Simulation summary

| Formula | Space group | Case | Method | Result |
|---|---|---|---|---|
| SnSi3 | Pmma | - | r²SCAN | maximum distance from Si to its first-shell neighbors 2.553 Å |
| Si7C | Pmm2 | -2.4% uniaxial strain along [100] | r²SCAN | maximum distance from Si to its first-shell neighbors 2.400 Å; average Poisson strain 0.420 % |